Simulation summary

## a-In-Zn-O (cation ratio In:Zn = 2:1), O atom (bonded to 3 In; 2.79 Å from the defect) at an O vacancy holding one H (charge +1; as H on metal; the missing O was bonded to 3 In and 1 Zn; nearest metals In at 2.1 Å, Zn at 2.4 Å, In at 2.6 Å, In at 2.7 Å and In at 3.0 Å)
r²SCAN results
remark: such values missed their lab check; a learned potential made the glass; includes a lasting rearrangement of the glass
quadrupole coupling C_Q of ¹⁷O: 4.06 MHz
field-gradient asymmetry η: 0.19

## a-In-Ga-O (cation ratio In:Ga = 2:1), O atom (bonded to 4 In; 3.54 Å from the defect) at an O vacancy (charge +2; the missing O was bonded to 2 In and 1 Ga; nearest metals In at 2.2 Å, In at 2.2 Å, Ga at 2.9 Å, In at 3.1 Å and Ga at 3.2 Å)
LAK on r2SCAN geometries results
remark: such values missed their lab check; a learned potential made the glass
quadrupole coupling C_Q of ¹⁷O: 2.80 MHz

## amorphous mixed oxide of indium, gallium and zinc in the atomic proportions 2:3:1, O atom (bonded to 1 In, 2 Ga and 1 Zn; 2.86 Å from the defect) at interstitial H (charge -1; as a hydroxyl; nearest metals Ga at 2.3 Å, In at 2.8 Å, In at 2.8 Å, In at 2.9 Å and Ga at 2.9 Å)
HSE06 on r2SCAN geometries results
remark: such values missed their lab check; a learned potential made the glass; metals trap two of the electrons, and in HSE06 such forms are almost never as stable as charge +1; includes a lasting rearrangement of the glass
quadrupole coupling C_Q of ¹⁷O: 2.94 MHz

## a-Ga-Zn-O (cation ratio Ga:Zn = 1:1), O atom (bonded to 2 Ga and 1 Zn; 3.40 Å from the defect) at interstitial H (charge +1; as a hydroxyl; nearest metals Ga at 2.4 Å, Zn at 2.6 Å, Ga at 2.7 Å, Zn at 2.9 Å and Ga at 3.1 Å)
r²SCAN results
remark: such values missed their lab check; a learned potential made the glass
quadrupole coupling C_Q of ¹⁷O: 5.41 MHz
field-gradient asymmetry η: 0.35

## amorphous mixed oxide of indium, gallium and zinc in the atomic proportions 3:1:1, O atom (bonded to 1 In, 1 Ga and 1 Zn; 3.89 Å from the defect) at interstitial H (charge -1; as H on metal; nearest metals Ga at 1.8 Å, In at 1.9 Å, Zn at 3.0 Å, In at 3.4 Å and In at 3.4 Å)
LAK on r2SCAN geometries results
remark: such values missed their lab check; a learned potential made the glass; usually not the lowest form at this charge
quadrupole coupling C_Q of ¹⁷O: 4.96 MHz

## amorphous mixed oxide of indium, gallium and zinc in the atomic proportions 5:1:3, O atom (bonded to 2 In, 1 Ga and 1 Zn; 3.07 Å from the defect) at an O vacancy with one H 2.5 Å away (charge -1; as H on metal; the missing O was bonded to 2 In, 1 Ga and 1 Zn; the metals nearest to the vacant site are In at 1.8 Å, In at 1.9 Å, In at 2.7 Å, In at 3.3 Å and Ga at 3.6 Å)
HSE06 on r2SCAN geometries results
remark: such values missed their lab check; a learned potential made the glass; it may ionize in a larger cell; metals trap two of the electrons, and in HSE06 such forms are almost never as stable as charge +1
quadrupole coupling C_Q of ¹⁷O: -3.68 MHz

## amorphous Ga-Zn oxide (Ga:Zn = 5:1), O atom (neighbours Ga at 1.90 Å (which has 4 O), Ga at 1.94 Å (4 O), Zn at 2.00 Å (4 O), Zn at 2.22 Å (4 O); 2.38 Å from the defect) at an O vacancy with one H 2.4 Å away (charge -1; as H on metal; the missing O was bonded to 3 Ga; the metals nearest to the vacant site are Ga at 1.5 Å, Ga at 1.7 Å, Ga at 2.1 Å, Ga at 3.1 Å and Zn at 3.4 Å)
HSE06 on r2SCAN geometries results
remark: such values missed their lab check; a learned potential made the glass; metals trap two of the electrons
quadrupole coupling C_Q of ¹⁷O: 3.77 MHz
field-gradient asymmetry η: 0.51

## amorphous mixed oxide of indium, gallium and zinc in the atomic proportions 1:3:2, O atom (bonded to 1 Ga and 3 Zn; 3.22 Å from the defect) at interstitial H (charge -1; as a hydroxyl; nearest metals Ga at 2.5 Å, Zn at 2.5 Å, Zn at 2.6 Å, Ga at 2.7 Å and In at 2.9 Å)
LAK on r2SCAN geometries results
remark: such values missed their lab check; a learned potential made the glass; metals trap two of the electrons, and in HSE06 such forms are almost never as stable as charge +1; includes a lasting rearrangement of the glass
quadrupole coupling C_Q of ¹⁷O: -2.51 MHz

## a-Ga-Zn-O (cation ratio Ga:Zn = 1:5), O atom (bonded to 4 Zn; 3.96 Å from the defect) at an O vacancy holding one H (charge +1; as H on metal; the missing O was bonded to 4 Zn; nearest metals Zn at 1.6 Å, Zn at 2.0 Å, Zn at 2.1 Å, Zn at 2.9 Å and Zn at 3.5 Å)
LAK on r2SCAN geometries results
remark: such values missed their lab check; a learned potential made the glass
quadrupole coupling C_Q of ¹⁷O: -2.40 MHz

## amorphous InGaZnO4 (cooled at 3 K/ps), O atom (bonded to 1 Ga and 2 Zn; 3.71 Å from the defect) at interstitial H (charge +1; as a hydroxyl; nearest metals Ga at 2.5 Å, In at 2.7 Å, Ga at 2.9 Å, In at 3.1 Å and Zn at 3.1 Å)
HSE06 on r2SCAN geometries results
remark: such values missed their lab check; a learned potential made the glass
quadrupole coupling C_Q of ¹⁷O: 3.47 MHz

## amorphous In-Ga-Zn oxide (In:Ga:Zn = 3:2:1), O atom (bonded to 1 In and 2 Ga; 2.57 Å from the defect) at interstitial H (charge -1; as H on metal; nearest metals Ga at 1.7 Å, Zn at 1.7 Å, Ga at 2.4 Å, In at 2.9 Å and In at 2.9 Å)
HSE06 on r2SCAN geometries results
remark: such values missed their lab check; a learned potential made the glass; usually not the lowest form at this charge
quadrupole coupling C_Q of ¹⁷O: 4.29 MHz

## a-In-Zn-O (cation ratio In:Zn = 1:3), O atom (bonded to 4 Zn; 2.96 Å from the defect) at interstitial H (charge -1; as a hydroxyl; nearest metals Zn at 2.4 Å, Zn at 2.4 Å, Zn at 2.7 Å, Zn at 2.8 Å and Zn at 2.9 Å)
HSE06 on r2SCAN geometries results
remark: such values missed their lab check; a learned potential made the glass; it may ionize in a larger cell; metals trap two of the electrons, and in HSE06 such forms are almost never as stable as charge +1; includes a lasting rearrangement of the glass
quadrupole coupling C_Q of ¹⁷O: -2.21 MHz

## a-In-Zn-O (cation ratio In:Zn = 1:1), O atom (bonded to 2 In and 2 Zn; 3.20 Å from the defect) at an O vacancy with one H 4.1 Å away (charge -1; as H on metal; the missing O was bonded to 2 In and 2 Zn; the metals nearest to the vacant site are Zn at 1.6 Å, In at 1.8 Å, In at 2.5 Å, In at 3.1 Å and Zn at 3.3 Å)
LAK on r2SCAN geometries results
remark: such values missed their lab check; a learned potential made the glass; metals trap two of the electrons, and in HSE06 such forms are almost never as stable as charge +1
quadrupole coupling C_Q of ¹⁷O: 1.48 MHz

## a-Ga-Zn-O (cation ratio Ga:Zn = 1:2), O atom (bonded to 4 Zn; 3.18 Å from the defect) at interstitial H (charge +1; as a hydroxyl; nearest metals Zn at 2.3 Å, Zn at 2.4 Å, Ga at 2.5 Å, Zn at 2.5 Å and Zn at 2.5 Å)
HSE06 on r2SCAN geometries results
remark: such values missed their lab check; a learned potential made the glass
quadrupole coupling C_Q of ¹⁷O: -2.38 MHz

## a-In-Zn-O (cation ratio In:Zn = 5:1), O atom (bonded to 3 In; 3.87 Å from the defect) at an O vacancy (charge +2; the missing O was bonded to 3 In; nearest metals In at 2.1 Å, In at 2.1 Å, In at 2.7 Å, Zn at 3.0 Å and In at 3.8 Å)
r²SCAN results
remark: such values missed their lab check; a learned potential made the glass
quadrupole coupling C_Q of ¹⁷O: 3.40 MHz
field-gradient asymmetry η: 0.66

## a-In-Ga-O (cation ratio In:Ga = 1:1), O atom (bonded to 1 In and 2 Ga at 1.85 to 2.19 Å), defect-free, quenched sample 5
LAK on r2SCAN geometries results
remark: such values missed their lab check; a learned potential made the glass
quadrupole coupling C_Q of ¹⁷O: 4.98 MHz

## amorphous mixed oxide of indium, gallium and zinc in the atomic proportions 1:3:6, O atom (bonded to 3 Zn; 3.97 Å from the defect) at interstitial H (charge -1; as a hydroxyl; nearest metals Zn at 2.6 Å, Zn at 2.7 Å, Zn at 2.9 Å, Ga at 3.0 Å and In at 3.2 Å)
HSE06 on r2SCAN geometries results
remark: such values missed their lab check; a learned potential made the glass; it may ionize in a larger cell; metals trap two of the electrons, and in HSE06 such forms are almost never as stable as charge +1
quadrupole coupling C_Q of ¹⁷O: 4.78 MHz

## amorphous mixed oxide of indium, gallium and zinc in the atomic proportions 5:1:6, O atom (bonded to 1 In, 1 Ga and 2 Zn; 3.04 Å from the defect) at an O vacancy holding one H (charge +1; as H on metal; the missing O was bonded to 4 Zn; nearest metals Zn at 1.9 Å, Zn at 1.9 Å, Zn at 1.9 Å, Zn at 2.2 Å and Ga at 3.4 Å)
r²SCAN results
remark: such values missed their lab check; a learned potential made the glass
quadrupole coupling C_Q of ¹⁷O: 2.07 MHz
field-gradient asymmetry η: 0.84

## amorphous mixed oxide of indium, gallium and zinc in the atomic proportions 1:2:1, O atom (bonded to 2 In, 1 Ga and 1 Zn; 2.93 Å from the defect) at interstitial H (charge +1; as a hydroxyl; nearest metals Ga at 2.5 Å, In at 2.7 Å, In at 3.0 Å, Zn at 3.0 Å and Ga at 3.1 Å)
LAK on r2SCAN geometries results
remark: such values missed their lab check; a learned potential made the glass
quadrupole coupling C_Q of ¹⁷O: -2.05 MHz

## amorphous mixed oxide of indium, gallium and zinc in the atomic proportions 4:2:3, O atom (bonded to 3 In; to 3 In and 1 Zn without the defect; 2.54 Å from the defect) at an O vacancy with one H 2.2 Å away (charge -1; as H on metal; the missing O was bonded to 1 In, 1 Ga and 2 Zn; the metals nearest to the vacant site are Zn at 1.4 Å, Ga at 1.5 Å, Zn at 2.0 Å, In at 2.4 Å and Zn at 3.4 Å)
r²SCAN results
remark: such values missed their lab check; a learned potential made the glass; it may ionize in a larger cell; metals trap two of the electrons, and in HSE06 such forms are almost never as stable as charge +1
quadrupole coupling C_Q of ¹⁷O: 3.91 MHz
field-gradient asymmetry η: 0.39

## amorphous In-Ga-Zn oxide (In:Ga:Zn = 1:4:1), O atom (bonded to 2 Ga and 1 Zn; 2.84 Å from the defect) at interstitial H (charge -1; as H on metal; nearest metals Ga at 1.7 Å, Zn at 1.9 Å, Ga at 2.5 Å, Ga at 2.6 Å and Ga at 3.2 Å)
HSE06 on r2SCAN geometries results
remark: such values missed their lab check; a learned potential made the glass; usually not the lowest form at this charge
quadrupole coupling C_Q of ¹⁷O: 5.62 MHz

## a-In-Ga-O (cation ratio In:Ga = 1:5), O atom (bonded to 3 Ga; 3.61 Å from the defect) at interstitial H (charge -1; as H on metal; nearest metals Ga at 1.7 Å, Ga at 1.8 Å, Ga at 2.7 Å, Ga at 3.2 Å and Ga at 3.2 Å)
HSE06 on r2SCAN geometries results
remark: such values missed their lab check; a learned potential made the glass; usually not the lowest form at this charge
quadrupole coupling C_Q of ¹⁷O: 5.31 MHz

## a-In-Ga-O (cation ratio In:Ga = 1:2), O atom (bonded to 1 In and 2 Ga; 3.90 Å from the defect) at interstitial H (charge -1; as H on metal; nearest metals Ga at 1.6 Å, In at 2.5 Å, Ga at 2.7 Å, Ga at 2.8 Å and In at 3.5 Å)
r²SCAN results
remark: such values missed their lab check; a learned potential made the glass; usually not the lowest form at this charge; includes a lasting rearrangement of the glass
quadrupole coupling C_Q of ¹⁷O: 3.77 MHz
field-gradient asymmetry η: 0.37

## amorphous In-Ga-Zn oxide (In:Ga:Zn = 2:1:3), O atom (bonded to 1 In and 2 Zn at 1.88 to 2.04 Å), defect-free, quenched sample 5
r2SCAN with semicore states results
remark: such values missed their lab check; a learned potential made the glass
quadrupole coupling C_Q of ¹⁷O: 4.79 MHz

## amorphous mixed oxide of indium, gallium and zinc in the atomic proportions 1:1:4, O atom (bonded to 1 In and 2 Zn; to 1 In and 3 Zn without the defect; 1.87 Å from the defect) at an O vacancy (charge +2; the missing O was bonded to 1 In and 3 Zn; nearest metals Zn at 1.8 Å, Zn at 2.0 Å, Zn at 2.2 Å, In at 2.4 Å and Ga at 3.5 Å)
r²SCAN results
remark: such values missed their lab check; a learned potential made the glass
quadrupole coupling C_Q of ¹⁷O: 5.61 MHz
field-gradient asymmetry η: 0.48

## amorphous mixed oxide of indium, gallium and zinc in the atomic proportions 2:1:2, O atom (bonded to 2 In and 2 Zn at 1.87 to 2.17 Å), defect-free, quenched sample 5
r2SCAN with semicore states results
remark: such values missed their lab check; a learned potential made the glass
quadrupole coupling C_Q of ¹⁷O: -2.24 MHz

## amorphous Ga2O3, O atom (bonded to 3 Ga at 1.82 to 2.09 Å) (the higher in coupling of 2 such), defect-free, quenched sample 6
r2SCAN with semicore states results
remark: such values missed their lab check; a learned potential made the glass
quadrupole coupling C_Q of ¹⁷O: 5.63 MHz

## amorphous mixed oxide of indium, gallium and zinc in the atomic proportions 2:1:1, O atom (bonded to 1 In, 1 Ga and 1 Zn; 2.83 Å from the defect) at an O vacancy holding one H (charge -1; as H on metal; the missing O was bonded to 1 In, 1 Ga and 1 Zn; nearest metals Zn at 1.5 Å, Ga at 1.8 Å, In at 2.0 Å, Ga at 2.7 Å and Zn at 3.5 Å)
HSE06 on r2SCAN geometries results
remark: such values missed their lab check; a learned potential made the glass; the structure isn't a minimum in HSE06; it may ionize in a larger cell; metals trap two of the electrons, and in HSE06 such forms are almost never as stable as charge +1
quadrupole coupling C_Q of ¹⁷O: 4.46 MHz

## a-In-Zn-O (cation ratio In:Zn = 1:5), O atom (neighbours Zn at 1.97 Å (which has 4 O), Zn at 1.98 Å (4 O), Zn at 1.99 Å (4 O), In at 2.10 Å (5 O); 3.58 Å from the defect) at an O vacancy (charge +2; the missing O was bonded to 1 In and 2 Zn; nearest metals In at 2.1 Å, Zn at 2.3 Å, Zn at 2.4 Å, Zn at 3.1 Å and Zn at 3.1 Å)
r²SCAN results
remark: such values missed their lab check; a learned potential made the glass
quadrupole coupling C_Q of ¹⁷O: 2.10 MHz
field-gradient asymmetry η: 0.66

## a-Ga-Zn-O (cation ratio Ga:Zn = 2:1), O atom (bonded to 3 Ga; 3.51 Å from the defect) at an O vacancy (charge 0; the missing O was bonded to 2 Ga and 1 Zn; nearest metals Ga at 1.4 Å, Ga at 1.7 Å, Zn at 2.3 Å, Ga at 3.1 Å and Ga at 3.1 Å)
LAK on r2SCAN geometries results
remark: such values missed their lab check; a learned potential made the glass
quadrupole coupling C_Q of ¹⁷O: 5.24 MHz

## a-In-Ga-O (cation ratio In:Ga = 3:1), O atom (bonded to 3 In; 2.54 Å from the defect) at an O vacancy holding two H (charge +2; as one H on metal and a hydroxyl; the missing O was bonded to 3 In and 1 Ga; nearest metals Ga at 2.0 Å, In at 2.1 Å, In at 2.2 Å, In at 2.4 Å and In at 3.6 Å)
r²SCAN results
remark: such values missed their lab check; a learned potential made the glass
quadrupole coupling C_Q of ¹⁷O: 4.98 MHz
field-gradient asymmetry η: 0.69

## a-In-Zn-O (cation ratio In:Zn = 1:2), O atom (bonded to 4 Zn; 2.85 Å from the defect) at an O vacancy with one H 2.5 Å away (charge -1; as H on metal; the missing O was bonded to 1 In and 3 Zn; the metals nearest to the vacant site are In at 1.6 Å, Zn at 1.8 Å, Zn at 1.8 Å, Zn at 2.1 Å and In at 3.4 Å)
HSE06 on r2SCAN geometries results
remark: such values missed their lab check; a learned potential made the glass; it may ionize in a larger cell; metals trap two of the electrons, and in HSE06 such forms are almost never as stable as charge +1; the sign means little, as η is near 1
quadrupole coupling C_Q of ¹⁷O: 1.25 MHz